Al_i in ZnInGaO4 (R3m) (single-mode RTA at T = 300 K, ordered approximant, net defect charge +3 e, 1×10²⁶ defects/m³, e-ph scattering omitted) was studied in PBEsol (partly with r²SCAN force constants) + T-matrix and Boltzmann transport (remark: the same calculation in r2SCAN missed its lab check on dopants that give free carriers; the defect's scattering is probably a little low; the real, disordered material conducts heat much less well), where its vibrational frequency below which modes carry 50% of the phonon heat flux equals 1.1 THz and its mean free path below which phonons carry 50% of the heat equals 310 nm.
Si on Te's site in ZnTe (F-43m) (charge -2, no free-carrier scattering, 1e20 defects/cm³, 300 K, relaxation-time approximation) was studied in HSE06 (partly with r²SCAN force constants) + T-matrix and Boltzmann transport (remark: the same calculation in r2SCAN missed its lab check on dopants that give free carriers; the defect's scattering is probably a little low; the change in the bonds probably reaches beyond the atoms calculated), where its vibrational frequency below which modes carry 50% of the phonon heat flux equals 0.90 THz and its mean free path below which phonons carry 50% of the heat equals 440 nm.
Mn_Zn in zincite (ZnO) (RTA at 300 K, q = +1, S = 4/2, n_def = 1×10²⁰ cm⁻³, without phonon–carrier scattering) was studied in PBEsol (partly with r²SCAN force constants) + T-matrix and Boltzmann transport (remark: the same calculation in r2SCAN missed its lab check on dopants that give free carriers; the defect's scattering is probably a little low; leaves out scattering by the defect's spin or reorientation; from a small supercell, whose images affect the defect strongly; sensitive to a small gap between the defect's levels), where its vibrational frequency below which modes carry 50% of the phonon heat flux equals 1.9 THz and its mean free path below which phonons carry 50% of the heat equals 110 nm.
Mn on Si's site in 3C-SiC (F-43m) (neutral, 3 unpaired electrons, 1e20 defects/cm³, 300 K, relaxation-time approximation) was studied in HSE06 (partly with r²SCAN force constants) + T-matrix and Boltzmann transport (remark: the same calculation in r2SCAN missed its lab check; leaves out scattering by the defect's spin or reorientation; rough, as its electronic state depends on the k-points; rough, as a distortion around the defect is nearly unstable), where its vibrational frequency below which modes carry 50% of the phonon heat flux equals 9.6 THz and its mean free path below which phonons carry 50% of the heat equals 37 nm.
Cr_Ga in monoclinic Ga2O3 (Ga octahedral site, q=+1, 2 unpaired spins, no phonon scattering by free carriers, 1E20 cm-3, T=300 K, relaxation-time approx.) was studied in r²SCAN + T-matrix and Boltzmann transport (remark: this method missed its lab check on dopants that give free carriers; the defect's scattering is probably a little low; leaves out scattering by the defect's spin or reorientation; the change in the bonds probably reaches beyond the atoms calculated), where its vibrational frequency below which modes carry 50% of the phonon heat flux equals 2.2 THz and its mean free path below which phonons carry 50% of the heat equals 81 nm.